Calculated properties

When the reaction Ir(hfac)(CO)2(g) + 8 O3(g) + 5/2 H2(g) → Ir(s) + 5 CO2(g) + 2 CO(g) + 8 O2(g) + 6 HF(g) (hfac: hexafluoroacetylacetonate) is calculated with RPBE//rev-vdW-DF2 (remark: this method missed its lab check, putting depositions too far uphill), the reaction energy from total electronic energies is -30.78 eV, the reaction free energy at 200 °C with each gas at 1 bar is -37.40 eV, the reaction free energy at 300 °C with each gas at 1 bar is -38.82 eV and the reaction free energy at 400 °C with each gas at 1 bar is -40.22 eV.
When the reaction Co(acac)2(g) + 6 O2(g) → Co(s) + 6 CO2(g) + 4 CO(g) + 7 H2(g) (acac: acetylacetonate) is calculated with RPBE//rev-vdW-DF2 (remark: this method missed its lab check, putting depositions too far uphill), the reaction energy from total electronic energies is -18.40 eV, the reaction free energy at 200 °C with each gas at 1 bar is -26.14 eV, the reaction free energy at 300 °C with each gas at 1 bar is -27.45 eV and the reaction free energy at 400 °C with each gas at 1 bar is -28.77 eV.
When the reaction Cu(hfac)2(g) + [AlCl3]2(g) + 21/2 H2(g) → CuAl(s) + Al(hfac)Cl2(g) + CH3CCH(g) + C2H4(g) + 4 HCl(g) + 2 H2O(g) + 6 HF(g) (hfac: hexafluoroacetylacetonate) is calculated with rev-vdW-DF2 (remark: this method missed its lab check, putting depositions too far uphill), the reaction energy from total electronic energies is -0.74 eV, the reaction free energy at 200 °C with each gas at 1 bar is -2.59 eV, the reaction free energy at 300 °C with each gas at 1 bar is -3.20 eV and the reaction free energy at 400 °C with each gas at 1 bar is -3.78 eV.
We ran r2SCAN+rVV10//rev-vdW-DF2 on the reaction 5 Mo((CH3)3CN)2(N(CH3)2)2(g) + Si3H8(g) → Mo5Si3(s) + 10 CH3C(CH2)CH3(g) + 20 HCN(g) + 29 H2(g) (remark: this method missed its lab check, putting depositions too far uphill) and found that its reaction energy from total electronic energies is 44.71 eV, its reaction free energy at 200 °C with each gas at 1 bar is 1.66 eV, its reaction free energy at 300 °C with each gas at 1 bar is -5.74 eV and its reaction free energy at 400 °C with each gas at 1 bar is -13.20 eV.
We ran optB88-vdW//rev-vdW-DF2 on the reaction ZrBr4(g) + 7 Al(CH3)3(g) → ZrAl3(s) + 4 Al(CH3)2Br(g) + 13 CH3(g) (remark: this method missed its lab check, putting depositions too far uphill) and found that its reaction energy from total electronic energies is 22.21 eV, its reaction free energy at 200 °C with each gas at 1 bar is 15.46 eV, its reaction free energy at 300 °C with each gas at 1 bar is 14.27 eV and its reaction free energy at 400 °C with each gas at 1 bar is 13.10 eV.
We ran r2SCAN+rVV10//rev-vdW-DF2 on the reaction Hf(N(CH3)2)3Cp(g) + 1/3 Si3H8(g) → HfSi(s) + 4 C2H4(g) + 3 HCN(g) + 10/3 H2(g) (remark: this method missed its lab check, putting depositions too far uphill) and found that its reaction energy from total electronic energies is 8.84 eV, its reaction free energy at 200 °C with each gas at 1 bar is 1.71 eV, its reaction free energy at 300 °C with each gas at 1 bar is 0.42 eV and its reaction free energy at 400 °C with each gas at 1 bar is -0.86 eV.
We ran RPBE//rev-vdW-DF2 on the reaction Ti(N(CH3)2)2Cl2(g) + 1/2 [AlCl3]2(g) + 5/2 H2(g) → TiAl(s) + HN(CH3)2(g) + CH3NCH2(g) + 5 HCl(g) (remark: this method missed its lab check, putting depositions too far uphill) and found that its reaction energy from total electronic energies is 7.02 eV, its reaction free energy at 200 °C with each gas at 1 bar is 4.85 eV, its reaction free energy at 300 °C with each gas at 1 bar is 4.43 eV and its reaction free energy at 400 °C with each gas at 1 bar is 4.00 eV.
When the reaction MoH2Cp2(g) + 9 O2(g) → Mo(s) + 8 CO2(g) + 2 CO(g) + 6 H2(g) is calculated with RPBE//rev-vdW-DF2 (remark: this method missed its lab check, putting depositions too far uphill), the reaction energy from total electronic energies is -34.02 eV, the reaction free energy at 200 °C with each gas at 1 bar is -38.30 eV, the reaction free energy at 300 °C with each gas at 1 bar is -39.03 eV and the reaction free energy at 400 °C with each gas at 1 bar is -39.79 eV.